Calculated properties

formula	case	method	remark	result
polar Pca2_1 Hf0.5Zr0.5O2(001) slab between the (110) faces of two tungsten electrodes shorted together	8 cation planes thick, ordered alloy, bcc W strained to fit the film, abrupt single-domain model, polarization counted from cubic fluorite, with Hf in place of all the outermost cations at its top interface, polarized toward the top interface	TASK on r2SCAN+rVV10 geometries	the same calculation in HSE06 missed its lab check	Schottky barrier for electrons ΦBn (P away from the contact) 1.86 eV; electron barrier height for polarization directed toward the interface 2.34 eV; hole barrier height for polarization directed away from the interface 3.49 eV; Schottky barrier for holes ΦBp (P toward the contact) 3.01 eV
V_O near the a-SiO2/β-Ga2O3(010) interface	5.8 Å into the amorphous SiO2 from interface 1, at a site bonded to 2 Si	TASK	one site in one model; includes a wider rearrangement of the stack; not converged with the cell's size; the same calculation in HSE06 missed its lab check	effective correlation energy U_eff at charge state +1 -1.04 eV
amorphous InGaZnO_x (In/Ga/Zn molar ratio 3/1/1)	Zn atom (bonded to 4 O; 3.77 Å from the defect) at an O vacancy holding one H (charge +1; as H on metal; the missing O was bonded to 2 In and 1 Ga; nearest metals Ga at 1.8 Å, In at 2.1 Å, In at 2.6 Å, In at 3.2 Å and In at 3.7 Å)	DFT (r2SCAN)	not checked against measurements; a learned potential made the glass; without the cell's charged background, about 0.2 eV higher per unit of positive charge; with the core hole its sign may differ	initial-state Zn 1s core-level binding energy shift relative to the Zn average in the defect-free film 0.31 eV; initial-state Zn 1s core-level binding energy shift relative to the same atom in the defect-free structure -0.01 eV
splitting of surface-bound Si2H6 into 2 surface-bound SiH3 fragments on molybdenum(110) with a pre-existing chlorine coverage of 8.9 atoms per nm²	1.12 nm² cell	RPBE//rev-vdW-DF2	the layer rearranges into a higher form than its reference, and a lower one may exist; any barrier to entering the layer is left out; only an estimate, as no saddle converged	transition-state energy relative to the gas-phase reactant 2.71 eV